Simulation summary

crystal  space group  theory  calculated band gap E_g [eV]
RuW2Te4  P-1, no. 2  HSE06  0.4